Q: What does HSE06 (partly with r²SCAN force constants) + T-matrix give for Sn replacing C in 4H-SiC (4H polytype, carbon h site, +1 charge state with 1 unpaired spin) (remark: not checked against measurements; the defect's scattering is probably a little low; a charged defect's resonance can depend on the cell's size; leaves out scattering by the defect's spin or reorientation; rough, as its electronic state depends on the k-points)?
A: The lowest resonance frequency in phonon scattering from the phase shifts, including broad resonances is 3.5 THz.

Task: estimate the r²SCAN + T-matrix result for Sn replacing Zn in zincite (ZnO) (defect charge of +2) (remark: not checked against measurements; the defect's scattering is probably a little low; a charged defect's resonance can depend on the cell's size; the change in the bonds probably reaches beyond the atoms calculated).
Answer: lowest resonance frequency in phonon scattering from the phase shifts, including broad resonances 2.2 THz

Task: estimate the PBEsol (partly with r²SCAN force constants) + T-matrix result for the Co interstitial in corundum (Al2O3) (net charge: +1, number of unpaired electrons: 2) (remark: not checked against measurements; the defect's scattering is probably a little low; a charged defect's resonance can depend on the cell's size; leaves out scattering by the defect's spin or reorientation).
Answer: lowest resonance frequency in phonon scattering from the phase shifts, including broad resonances 5.1 THz

Task: estimate the r²SCAN + T-matrix result for the Ni interstitial in zinc-blende BP (charge-neutral) (remark: not checked against measurements).
Answer: lowest resonance frequency in phonon scattering from the phase shifts, including broad resonances 2.8 THz

Q: What does r²SCAN + T-matrix give for As replacing In in cubic InP (F-43m) (defect charge of +2) (remark: not checked against measurements; the defect's scattering is probably a little low; a charged defect's resonance can depend on the cell's size)?
A: The lowest resonance frequency in phonon scattering from the phase shifts, including broad resonances is 2.9 THz.